1. Bi4Fe6O15 (space group R3m): r²SCAN+rVV10 net magnetization 0.0 μB/atom
2. AlHg2AgS4 (space group I-42m): r²SCAN+rVV10 net magnetization 0.0 μB/atom
3. CaAu (space group Cmcm): r2SCAN net magnetization 0.0 μB/atom
4. PbLiIF2 (space group P4mm): r²SCAN+rVV10 net magnetization 0.0 μB/atom